Simulation summary

| Formula | System | Theory | Remark | Result |
|---|---|---|---|---|
| amorphous Si3N4 with 4.3 F and 4.3 NH per nm² | surface N atom (bonded to N and 2 Si; 3.3 Å below the adsorbate-free surface's top heavy atom) beside adsorbed atomic O, coverage 0.86 per nm² | r2SCAN on r2SCAN+rVV10 geometries | one small patch, and a learned potential made the glass; the surface is metastable, as it has a lower form; a bond of the surface opens | ground-state QTAIM charge of N -1.52 e; Bader atomic charge q(N) in the core-hole final state, hole charge counted -1.21 e |
| α-cristobalite SiO2(101) with 4.9 single silanols per nm² | N atom (in CuH3N2; bonded to H, N and Cu) of the adsorbed product of the step O-Cu(hfac)* + N2H4 → O-Cu(NHNH2)* + Hhfac (earlier: Cu(hfac)2 binds at O-H and loses hfac as Hhfac), coverage 0.61 per nm² | r2SCAN on r2SCAN+rVV10 geometries | the product may have lower forms; less sure, as electrons probably drifted into a level that the hole pulls down | Bader atomic charge q(N) in the core-hole final state, hole charge counted -0.79 e; local spin magnetic moment on N in the core-hole state 0.15 μ_B; Bader electrons gained by the adsorbate upon core-hole creation (overestimates the charge transfer) 0.26 |